ordered Ta1.5Nb0.5TiC3 (P3m1), Mn(Ti) (site 1 of 2), 1 in 8 | AM05 | near-Fermi-level density of states (DOS, window half-width ≈ 0.4 eV): 0.340 states/eV per atom | spin polarization ratio near the Fermi energy: -2.44 % | M_tot per cell: 1.561 μB | maximum local spin moment: 1.853 μB
MgCu2O3 (Pmmn) | r2SCAN+rVV10 | near-Fermi-level density of states (DOS, window half-width ≈ 0.4 eV): 0.339 states/eV per atom
W3Si5C8 (Cm) | vdW-DF2 | near-Fermi-level density of states (DOS, window half-width ≈ 0.4 eV): 0.221 states/eV per atom
tungsten nitride (WN) (I4_1md) | HISS | near-Fermi-level density of states (DOS, window half-width ≈ 0.4 eV): 0.284 states/eV per atom